First-principles data

clean cubic TaN(100) in a distorted geometry, surface Ta atom (bonded to 4 N, and to Cl of the adsorbate; 0.7 Å below the adsorbate-free surface's top heavy atom) beside reacted SiCl2 (split into ClSi (on N and Ta) and Cl (on Ta)), coverage 0.65 per nm² | r2SCAN ΔSCF on r2SCAN+rVV10 geometries (remark: its lab check passed, but had no case like this; the thin slab distorts; the surface is metastable, as it has a lower form; includes a rearrangement of the slab; the slab is probably too thin, so it may be 0.4 eV off; its calibration, in a metal, may not carry over; other products may be lower) | core-level Ta 4f7/2 binding energy (from the Fermi level, calibrated to one measured line): 23.42 eV
clean Ta(110) surface, surface Ta atom (bonded to H and 10 Ta, and to B of the adsorbate; 0.1 Å above the adsorbate-free surface's top heavy atom; one of 3 alike) beside the adsorbed product of the step BH3 → BH2* + H*, coverage 0.81 per nm² | r2SCAN ΔSCF on r2SCAN+rVV10 geometries (remark: its lab check passed, but had no case like this; the product may have lower forms) | core-level Ta 4f7/2 binding energy (from the Fermi level, calibrated to one measured line): 21.93 eV | core-level Ta 4f7/2 binding-energy shift (relative to the substrate's own line): 0.36 eV | initial-state part of the Ta 4f7/2 shift (relative to the substrate's own line): 0.38 eV | final-state (screening) part of the Ta 4f7/2 shift (relative to the substrate's own line): -0.02 eV